Computed values

Calculations on interstitial C next to interstitial H in 4H-SiC in P63mc (4H polytype, charge 0, Cs symmetry, local vibrational mode: the 5th highest of 7, mostly of atoms other than the defect's H and C) with r2SCAN meta-GGA yield an isotope shift of the harmonic wavenumber (¹³C in place of ¹²C at the defect's C) of -1.7 cm-1 and an isotope shift of the harmonic wavenumber (¹³C in place of ¹²C at a C 1.40 Å from the defect's C) of -28.0 cm-1.
Calculations on interstitial N in wurtzite GaN in P63mc (charge -1, Cs symmetry, local vibrational mode: the 2nd highest of 5, mostly of atoms other than the defect's N) with r2SCAN meta-GGA yield an isotope shift of the harmonic wavenumber (¹⁵N in place of ¹⁴N at an N 1.45 Å from the defect's N) of -27.4 cm-1.
Calculations on the N-Sr pair (N_{O}–Sr_{Hf}) in monoclinic hafnium(IV) oxide in P21/c (charge -1, at a 3-fold site of O, C1 symmetry, local vibrational mode: the only one) with r2SCAN meta-GGA (remark: its lab check passed, but had no case like this; may lie within the host's longitudinal optical band) yield an isotope shift of the harmonic wavenumber (¹⁵N in place of ¹⁴N at the defect's N) of -17.5 cm-1.
With r2SCAN meta-GGA, we obtain for the B-C pair (B_{Si}–C_{Si}) in beta-trisilicon tetranitride in P63/m (charge 0, C1 symmetry, local vibrational mode: the highest of 5, mainly a stretch of N-C) an isotope shift of the harmonic wavenumber (¹³C in place of ¹²C at the defect's C) of -31.3 cm-1 and an isotope shift of the harmonic wavenumber (¹⁵N in place of ¹⁴N at an N 1.34 Å from the defect's C) of -13.6 cm-1.
Calculations on the Au-C pair (Au_{Si}–C_{i}) in diamond cubic elemental silicon (charge -2, Cs symmetry, local vibrational mode: the 2nd highest of 2) with r2SCAN meta-GGA yield an isotope shift of the harmonic wavenumber (¹³C in place of ¹²C at the defect's C) of -19.7 cm-1 and an isotope shift of the harmonic wavenumber (³⁰Si in place of ²⁸Si at a Si 1.82 Å from the defect's C) of -4.2 cm-1.
Calculations on a C atom occupying a Si lattice site (C_{Si}) in α-quartz silicon(IV) oxide in P3221 (charge 0, C2 symmetry, local vibrational mode: the 5th highest of 6, in a phonon gap) with r2SCAN meta-GGA (remark: its lab check passed, but had no case like this) yield an isotope shift of the harmonic wavenumber (¹³C in place of ¹²C at the defect's C) of -7.9 cm-1.
With r2SCAN meta-GGA, we obtain for the H interstitial (H_{i}) in molybdenite (moly disulfide) in P63/mmc (2H polytype, at the measured lattice, charge -1, Cs symmetry, local vibrational mode: the highest of 3, mainly a stretch of S-H) (remark: rough, as the stretch pulls hard on its neighbours) an isotope shift of the harmonic wavenumber (D in place of the defect's H) of -514.8 cm-1, a harmonic H/D wavenumber ratio (D in place of the defect's H) of 1.398 and an isotope shift of the harmonic wavenumber (³⁴S in place of ³²S at an S 1.43 Å from the defect's H) of -1.2 cm-1.